At the r2SCAN+rVV10 level, As substituting for Te in CdHg3Se3Te [R3m] (1 in 4) (remark: doubtful) shows a M_tot per cell of 0.453 Bohr magnetons and a highest spin magnetic moment among all atomic sites of 0.061 Bohr magnetons.
At the r2SCAN+SOC level, the (110) surface plane of MoP [I4₁md, #109] (5.6 Å thick film) shows a surface energy σ of 2.13 J m-2.